Simulation summary

| compound | space group | case | method | remark | result |
|---|---|---|---|---|---|
| triclinic Lu4 O12 Zr3 | P-1, No. 2 | neutral Zr_Lu (site 1 of 2), 38 atoms per supercell | HSE | - | average outward breathing displacement of the defect's nearest neighbours -0.047 Å; displacement d_max of the most displaced host atom 0.147 Å |
| tetragonal Pu1 Ru2 Si2(100) surface | I4/mmm, No. 139 | 4.1 Å thick | HSE | - | computed Eg 0.00 eV |
| monoclinic As3 Bi1 Se6 | P21/m, No. 11 | - | r²SCAN | doubtful: it includes the strain energy of another functional's geometry | ΔHf -0.16 eV atom⁻¹ |
| monoclinic Pt2 S1 Se3 Sn1 Te2 | Cm, No. 8 | - | HSE06+D3(BJ) | doubtful: it includes the strain energy of another functional's geometry | SnPt2SSe5–SnPt2STe5 mixing energy (Cm endmembers as reference) 10.38 meV per atom |
| tetragonal C1 Ge4 Si5 | I-4, No. 82 | B_Si (next to 1 C), substitution level 1/15 | HSE | - | computed largest spacing between adjacent energy levels near the Fermi level 0.918 eV; computed energy of the lowest unoccupied state relative to the highest occupied state 0.000 eV |
| tetragonal Ag2 As1 S4 Zn1 | I-4, No. 82 | Si_As, substitution level 1/4 | HSE | doubtful: the cells may differ in a second way, such as a distortion that only some of them made, so their differences needn't come from the stated change | mean density of states in a window of roughly ±0.4 eV centred on EF 0.138 states/eV per atom |
| tetragonal In4 Pd2 Rh1 | I4/mmm, No. 139 | neutral In_Rh, 28 atoms per supercell | GGA-PBEsol | - | mean density of states in a window of roughly ±0.4 eV centred on EF 0.408 states/eV per atom |
| cubic cobalt phosphoselenide(001) surface | P213, No. 198 | 8.3 Å thick | HSEsol | - | valence band maximum below the vacuum level 5.59 eV |
| orthorhombic Bi1 Ca1 Cu1(010) surface | Pnma, No. 62 | 6.9 Å thick | GGA-PBEsol | - | conduction band minimum below the vacuum level 3.62 eV |
| monoclinic ordered Mg0.2Zn0.8Se0.8Te0.2 | Cm, No. 8 | - | r²SCAN | doubtful | harmonic average of the effective mass of holes over crystal directions 0.345 m_e |
| Mg4Ir2GeSi | P-6m2 | (11-20) surface, 10.5 Å film | MS0 | - | computed Eg 0.00 eV |
| rhombohedral copper(III) fluoride | R-3c, No. 167 | Au_Cu, substitution level 1/8 | r²SCAN | doubtful | substitution energy E_sub 1.42 eV |
| orthorhombic Al6 Cu5 Rh1(010) surface | Cmmm, No. 65 | 18.9 Å thick | HISS | - | computed Eg 0.00 eV |
| Ti2SiN | P63/mmc | neutral N-on-Si antisite, 32-atom cell, from the pure elements | GGA-PBEsol | - | ΔEf 1.35 eV |
| tetragonal B2 Ta3(101) surface | P4/mbm, No. 127 | 5.8 Å thick | GGA-PBEsol | - | mean density of states in a window of roughly ±0.2 eV centred on EF 0.556 states/eV per atom |
| hexagonal Hf3 N1(11-20) surface | P6322, No. 182 | 11.0 Å thick | HSE | - | work function Φ 3.35 eV |
| rhombohedral C3 Hf2 Ta2 | R3m, No. 160 | - | GGA-PBEsol | - | V/N 12.9 Å³/atom |
| Mg3Pd5AuZn3 | Imm2 | - | r²SCAN | - | mean density of states in a window of roughly ±0.4 eV centred on EF 0.272 states/eV per atom; modulus of rigidity (Hill average) 50.99 GPa; Young's modulus (Voigt–Reuss–Hill average) 135.0 GPa; frequency of the highest optical mode at Γ in the computed cell 284.7 cm⁻¹; Voigt-Reuss-Hill Poisson ratio ν_VRH 0.324; vL (polycrystal) 4.603 km s⁻¹ |
| PtCoO2 | R-3m | Na substituting for Co, 1 in 7 | r²SCAN | - | substitution energy E_sub 1.19 eV |
| monoclinic Fe1 Ir2 Ni8(110) surface | C2/m, No. 12 | 6.8 Å thick | HISS | doubtful: the run may have ended in a false, metastable or unconverged electronic or spin state | work function Φ 4.23 eV |
| monoclinic As4 In7 P2 Sb1 | Cm, No. 8 | Pb_In (site 7 of 7), substitution level 1/21 | HSE | - | computed energy of the lowest unoccupied state relative to the highest occupied state 0.000 eV |
| tetragonal Ge2 Ru1 V5 | P-4m2, No. 115 | Cu_Ru, substitution level 1/4 | r2SCAN+rVV10 | - | mean density of states in a window of roughly ±0.4 eV centred on EF 0.645 states/eV per atom |
| L21 NbCo2Ga(110) surface | - | 6.2 Å thick | HSE | doubtful | highest spin moment of any atom 1.724 Bohr magnetons |
| MgZn5S4Se2 | P3m1 | Sb substituting for Se (next to 3 Mg and 1 Zn), 1 in 6 | HSE | doubtful: a hybrid seldom loses a moment, so this one has probably kept a false state from its start | computed largest spacing between adjacent energy levels near the Fermi level 1.297 eV; computed energy of the lowest unoccupied state relative to the highest occupied state 0.000 eV; net magnetic moment of the simulation cell (spin only) 0.000 Bohr magnetons; highest spin moment of any atom 0.000 Bohr magnetons |